- Mo(C6H6)2 on the (101) face of low-cristobalite SiO2 bearing 4.9 single silanol groups per nm², molecular adsorption, coverage 0.61 nm⁻²: r²SCAN+rVV10 min. nonbonded d(Mo···H), Mo in adsorbate, H in surface 2.80 angstrom, largest-magnitude change in Mo-C bond length on adsorption (signed) 0.039 angstrom
- Mo(C6H6)2 on β-Si3N4(0001) with surface coverages of 6.0 NH2/nm² and 6.0 NH/nm², molecular adsorption, coverage 0.67 nm⁻²: r²SCAN+rVV10 min. nonbonded d(Mo···H), Mo in adsorbate, H in surface 3.18 angstrom, largest-magnitude change in Mo-C bond length on adsorption (signed) 0.021 angstrom